Computed values

With HISS, we obtain for an O vacancy with 2 N in place of 2 O beside it near the interface of amorphous HfO2 on amorphous In2O3 (1.0 Å into the amorphous HfO2 from interface 1) (remark: one site in one model; involves a charge at which two N have bonded as N2 or its anion; the defect moves or rebonds away from this site; an unsure charge correction; its depth differs with its charge; the same calculation in HSE06 missed its lab check) a thermodynamic transition level ε(+6/+5) relative to the valence band maximum of amorphous In2O3 of 2.64 eV.